First-principles data

When MgY2Se4 spinel (at 300 K) is calculated with r2SCAN+rVV10, the 50% thermal conductivity accumulation frequency is 33 cm⁻¹ and the 90% thermal conductivity accumulation frequency is 95 cm⁻¹.

We ran r2SCAN + SOC on conduction electrons in cadmium zinc oxide (Cd2ZnO3) (Imm2) (remark: The undoped crystal's own electrons and holes change the coefficient by 10 μV/K or more up to 10¹⁸ per cm³ at 600 K and up to 10¹⁹ at 900 K, and the second set's often at heavier doping and lower temperature too. Those values hang on the gap, and on giving electrons and holes the same relaxation time. r2SCAN usually makes a gap too narrow. HSE06 gives these bands a gap of 1.25 eV) and found that its maximum power factor divided by relaxation time at 600 K with a Seebeck coefficient magnitude of at least 100 μV/K is 2.8 ×10¹⁰ W/(m K² s) and its maximum power factor divided by relaxation time at 900 K with a Seebeck coefficient magnitude of at least 100 μV/K is 5.7 ×10¹⁰ W/(m K² s).

We ran r2SCAN and r2SCAN+rVV10 on BiSiSe3 (R-3) and found that its ion-clamped dielectric constant is 9.62, its vibrational part of the static dielectric constant is 12.0, its refractive index is 3.10, its birefringence Δn is 0.761, its sub-bandgap reflectance is 0.263 and its electronic dipole polarizability is 24.3 Å³ per formula unit.

When aluminate sodalite Al6Cd4O12Te is calculated with r²SCAN (remark: signs depend on the cell's orientation), the ionic Pockels coefficient r41 is 1.51 pm/V.

We ran r²SCAN on magnesium platinum fluoride (MgPtF6) (R-3) (at 600 K) and found that its 100 × F_cubic/F_harmonic at classical thermal displacements is 23, its percent 4-phonon contribution to τ⁻¹ of heat-carrying phonons is 15 and its percent of lattice heat conduction due to interband phonon tunneling is 9.

We ran r2SCAN + SOC on electrons in LaMgCuP2 (P3m1) (remark: The undoped crystal's own electrons and holes change the coefficient by 10 μV/K or more up to 10¹⁸ per cm³ at 600 K and up to 10¹⁹ at 900 K, and the second set's often at heavier doping and lower temperature too. Those values hang on the gap, and on giving electrons and holes the same relaxation time. r2SCAN usually makes a gap too narrow. HSE06 gives these bands a gap of 1.03 eV) and found that its thermoelectric power at 600 K and a carrier density of 1e+18 cm⁻³ is -632 uV/K, its thermoelectric power at 600 K and a carrier density of 1e+19 cm⁻³ is -456 uV/K, its thermoelectric power at 600 K and a carrier density of 1e+20 cm⁻³ is -265 uV/K and its thermoelectric power at 600 K and a carrier density of 1e+21 cm⁻³ is -114 uV/K.

When FeAsP (Pmn21) is calculated with r²SCAN, the low-frequency dielectric constant is 33.

When ZnMnF6 (R-3) (at 600 K) is calculated with r2SCAN+U, the lattice heat conductivity is 2.7 W m-1 K-1, the lattice thermal conductivity without isotope scattering is 2.7 W m-1 K-1, the lattice thermal conductivity at a grain size of 100 nm is 2.4 W m-1 K-1, the lattice heat diffusivity is 0.82 mm²/s, the isochoric volumetric heat capacity is 3.34 MJ/(m³ K) and the heat-capacity-weighted phonon–phonon linewidth in per cent of frequency is 6.7.

We ran r²SCAN on moskvinite-(Y) (YNa2KSi6O15) and found that its root mean square displacement (RMSD) of K along the crystallographic a axis at 298 K is 0.120 Å, its r.m.s. amplitude of vibration of potassium parallel to the b axis at 298 K is 0.219 Å, its rms thermal displacement of K atoms parallel to c at 298 K is 0.149 Å, its root mean square displacement (RMSD) of Na along the crystallographic a axis at 298 K is 0.123 Å, its r.m.s. amplitude of vibration of sodium parallel to the b axis at 298 K is 0.112 Å and its rms thermal displacement of Na atoms parallel to c at 298 K is 0.113 Å.

We ran r2SCAN + SOC on conduction electrons in strontium palladium silicide (SrPdSi) (P213) (remark: The undoped crystal's own electrons and holes change the coefficient by 10 μV/K or more up to 10²¹ per cm³ at 300 K, up to 10²¹ at 600 K and up to 10²¹ at 900 K, and the second set's often at heavier doping and lower temperature too. Those values, of which some even have their sign reversed, hang on the overlap, and on giving electrons and holes the same relaxation time. HSE06 gives these bands no gap) and found that its thermoelectric power at 600 K and a carrier density of 1e+18 cm⁻³ is 19 uV/K, its thermoelectric power at 600 K and a carrier density of 1e+19 cm⁻³ is 19 uV/K, its thermoelectric power at 600 K and a carrier density of 1e+20 cm⁻³ is 19 uV/K and its thermoelectric power at 600 K and a carrier density of 1e+21 cm⁻³ is 18 uV/K.

We ran r²SCAN on zinc gold oxide (ZnAu2O4) (I41/amd) and found that its Frohlich constant for electrons is 0.976, its binding energy of the electron polaron is 49 meV, its polaron-renormalized electron effective mass is 0.90 m0, its hole polaron coupling constant (Froehlich alpha) is 1.37, its hole-polaron binding energy E_b is 71 meV and its effective mass of the hole polaron is 2.3 m0.

We ran r²SCAN on CdSiAsP (I212121) and found that its powder SHG coefficient is 82.2 pm/V, its max. d_SHG (all polarizations parallel) is 112 pm/V and its Miller's delta is 0.098 pm/V.

When conduction electrons in nickel palladium sulfide (NiPd3S4) (P42/m) is calculated with r2SCAN + SOC (remark: The undoped crystal's own electrons and holes change the coefficient by 10 μV/K or more up to 10¹⁸ per cm³ at 300 K, up to 10¹⁹ at 600 K and up to 10²⁰ at 900 K, and the second set's often at heavier doping and lower temperature too. Those values hang on the gap, and on giving electrons and holes the same relaxation time. r2SCAN usually makes a gap too narrow. HSE06 gives these bands a gap of 1.06 eV), the thermoelectric power at 300 K and a carrier density of 1e+18 cm⁻³ is -411 uV/K, the thermoelectric power at 300 K and a carrier density of 1e+19 cm⁻³ is -241 uV/K, the thermoelectric power at 300 K and a carrier density of 1e+20 cm⁻³ is -84 uV/K and the thermoelectric power at 300 K and a carrier density of 1e+21 cm⁻³ is -41 uV/K.

When hafnium palladium arsenide (Hf3Pd4As4) (Pm) is calculated with r2SCAN + SOC (remark: The undoped crystal's own electrons and holes change the coefficient by 10 μV/K or more up to 10²⁰ per cm³ at 300 K, up to 10²⁰ at 600 K and up to 10²¹ at 900 K, and the second set's often at heavier doping and lower temperature too. Those values, of which some even have their sign reversed, hang on the overlap, and on giving electrons and holes the same relaxation time. r2SCAN can close a real gap. HSE06 gives these bands no gap), the conductivity-to-relaxation-time ratio (undoped, most conductive direction, 300 K) is 22 ×10¹⁸ per Ω m s, the conductivity-to-relaxation-time ratio (undoped, most conductive direction, 600 K) is 25 ×10¹⁸ per Ω m s, the conductivity-to-relaxation-time ratio (undoped, most conductive direction, 900 K) is 30 ×10¹⁸ per Ω m s, the undoped electrical conductivity over relaxation time along the second principal axis at 300 K is 16 ×10¹⁸ per Ω m s, the undoped electrical conductivity over relaxation time along the second principal axis at 600 K is 19 ×10¹⁸ per Ω m s and the undoped electrical conductivity over relaxation time along the second principal axis at 900 K is 21 ×10¹⁸ per Ω m s.

We ran r²SCAN on strontium bismuth tantalate (SrBi2Ta2O9) (Cmc21) and found that its refractive index for light polarized along the a axis is 2.154, its refractive index for light polarized along the b axis is 2.090 and its index of refraction for c-polarized light is 2.136. Measurements on SrBi2Ta2O9 (Cmc21) find a refractive index of 2.25 (film, at 1064 nm).

We ran r2SCAN + SOC on iron aluminum silicide (Fe3Al2Si3) (P-1) (remark: The undoped crystal's own electrons and holes change the coefficient by 10 μV/K or more up to 10¹⁹ per cm³ at 600 K and up to 10²⁰ at 900 K, and the second set's often at heavier doping and lower temperature too. Those values hang on the gap, and on giving electrons and holes the same relaxation time. HSE06 gives these bands a gap of 1.00 eV) and found that its undoped electrical conductivity over relaxation time at 300 K is 0.0020 ×10¹⁸ per Ω m s, its undoped electrical conductivity over relaxation time at 600 K is 0.29 ×10¹⁸ per Ω m s and its undoped electrical conductivity over relaxation time at 900 K is 1.7 ×10¹⁸ per Ω m s.